Simulation summary

According to r2SCAN+rVV10 with HSE06 band edges, PtSeTe on PdSe2 has a ΔE_c (PtSeTe relative to PdSe2) of -0.092 eV. According to r2SCAN with HSE06 band edges, Ti2In5 in contact with InP(001) (remark: this method failed its lab check) has an E_c − E_F at the interface of 0.21 eV and an E_F − E_v at the interface of 1.13 eV. According to r2SCAN+rVV10, Ag(111) on a La2SiO5(100) substrate has an interface spacing of 2.59 angstrom. At the DFT (r2SCAN) level, IrSn2 in contact with Ge(001) shows an interface energy of 0.85 J/m². According to r2SCAN+rVV10 with HSE06 band edges, cubic CeO2(111) with a rhombohedral Bi(0001) overlayer (remark: this method failed a lab check: a barrier's change between two metals on one substrate) has an E_c − E_F at the interface of 0.77 eV and an E_F − E_v at the interface of 2.71 eV. According to DFT (r2SCAN), the Ti3Ag/HfO2 interface (remark: a learned potential made the glass) has a work function of the separated electrode of 3.610 eV and a work of separation with slabs frozen at the interface geometry of 3.022 J/m². At the r2SCAN+rVV10 level, Zn(0001) on a MoB(112) substrate shows a work of separation (WoS) of 2.16 J/m², a work of adhesion (limited to the metal's work of cohesion) of 1.15 J/m², a wetting angle θ of 0 degrees and an interface spacing of 2.00 angstrom. At the r2SCAN with hybrid band edges level, the 4H-SiC/Ca0.6Er0.4O1.03N0.11 interface (remark: a learned potential made the glass; this method failed a lab check: barrier for electrons; 4f levels left out) shows a ΔE_c (Ca0.6Er0.4O1.03N0.11 relative to 4H-SiC) of -0.576 eV. At the r2SCAN+rVV10 level, a tetragonal NbTe4(100)/orthorhombic V2C(111) stack shows a work of interfacial separation of 2.27 J/m², a minimum interfacial distance of 2.54 angstrom and a contact potential difference (CPD) of 1.05 eV. At the r2SCAN+rVV10 level, a cubic TiTc(100)/cubic HoS(100) stack shows a work of interfacial separation of 2.47 J/m², a minimum interfacial distance of 2.41 angstrom and a contact potential difference (CPD) of 1.94 eV. According to r2SCAN with HSE06 band edges, Hf2Ga in contact with c-BN(001) (remark: this method failed its lab check) has an E_c − E_F at the interface of 3.00 eV and an E_F − E_v at the interface of 2.79 eV. At the DFT (r2SCAN) level, the GaN/La0.7Nb0.3O1.8 interface (remark: a learned potential made the glass) shows a gate insulator density ρ_ins of 5.680 g cm⁻³ and an insulator ε_∞ of 4.201. According to r2SCAN+rVV10, a tetragonal TiAl3(001)/cubic BaO(100) stack has a minimum interfacial distance of 1.91 angstrom and an interface dipole barrier of 3.37 eV. According to r2SCAN with HSE06 band edges, NiSi2 in contact with InAs(001) (remark: this method failed a lab check: a barrier's change between two contacts on one III–V crystal; this method failed a lab check: a barrier's change between two nitrides or other such compounds on Si or Ge) has an E_c − E_F at the interface of -0.47 eV and an E_F − E_v at the interface of 0.72 eV. At the r2SCAN+rVV10 level, a trigonal ZrSe2(0001)/trigonal HfS2(0001) stack shows a work of interfacial separation of 0.33 J/m², a minimum interfacial distance of 3.66 angstrom and an interface dipole barrier of 0.07 eV. According to r2SCAN+rVV10, a cubic Cu3Au(111)/hexagonal Hf2S(0001) stack has a work of interfacial separation of 3.79 J/m², a minimum interfacial distance of 2.62 angstrom and a contact potential difference (CPD) of 0.59 eV. At the a dielectric-dependent hybrid + SOC level, the junction between β-(AlxGa1−x)2O3 (x = 0.375) and β-(AlxGa1−x)2O3 (x = 0.625), pseudomorphic on β-Al1.25Ga0.75O3(−201) (remark: this method failed a lab check: barrier for holes) shows a ΔE_v (β-Al0.75Ga1.25O3 relative to β-Al1.25Ga0.75O3) of 0.161 eV. At the HSE06 + SOC level, the junction between Ge and Si, pseudomorphic on Si0.21875Ge0.78125(001) shows a ΔE_c (Si relative to Ge) of -0.734 eV, a ΔE_v (Ge relative to Si) of 0.635 eV, a theoretical band gap of Ge of 0.708 eV and a theoretical band gap of Si of 0.610 eV. As measured, the interface of Ge with Si has a valence band offset of 0.17 eV (in size, strained Si on Ge(001), calculated deformation potentials used, core-level photoemission). As measured, the interface of Si with Ge has a conduction band offset of 0.12 eV (Si's edge is the higher, 298 K, n-n heterojunction, Ge grown on cleaved Si, capacitance-voltage). At the r2SCAN with HSE06 band edges level, LaSi2 on In2AsP(110) (remark: this method failed a lab check: a barrier's change between two contacts on one III–V crystal; this method failed a lab check: a barrier's change between two nitrides or other such compounds on Si or Ge) shows an E_c − E_F at the interface of -0.30 eV and an E_F − E_v at the interface of 1.05 eV. According to r2SCAN+rVV10, TiN(001) on a Ti-terminated Ti5Si3(10−11) substrate has a work of separation (WoS) of 2.33 J/m², a work of adhesion (limited to the metal's work of cohesion) of 2.33 J/m², a wetting angle θ of 72 degrees and an interface spacing of 1.80 angstrom. According to r2SCAN+rVV10, Sb(0001) on a N-terminated ε-TaN-type TaN(11−21) substrate has a work of separation (WoS) of 0.77 J/m², a work of adhesion (limited to the metal's work of cohesion) of 0.60 J/m², a wetting angle θ of 0 degrees and an interface spacing of 1.74 angstrom. At the r2SCAN+rVV10 with HSE06 band edges level, cubic C(110) covered by cubic ScNiBi(110) shows a ΔE_v (ScNiBi relative to C) of 1.13 eV and a ΔE_c (ScNiBi relative to C) of -3.97 eV. According to r2SCAN+rVV10 with HSE06 band edges, Sb(0001) on a PbF2(111) substrate has an E_c − E_F at the interface of 2.19 eV. At the r2SCAN+rVV10 with HSE06 band edges level, tetragonal InGaP2(100) [zincblende (110)] with an orthorhombic V2C(110) overlayer (remark: this method failed a lab check: a barrier's change between two metals on one substrate) shows an E_c − E_F at the interface of 1.00 eV and an E_F − E_v at the interface of 0.78 eV.